Simulation summary

Task: estimate the HSE06 hybrid DFT result for the (01-12) surface of LiTaF6 (R-3) (ending in F over 2 F, from the bulk band edges).
Answer: conduction band minimum below the vacuum level 3.45 eV

Task: estimate the HSE06 hybrid DFT result for the (111) facet of cubic FeSe2 (iron selenide) (Pa-3) (terminated by a half-occupied layer of Fe, with Se beneath, from the bulk band edges).
Answer: conduction band minimum below the vacuum level 4.87 eV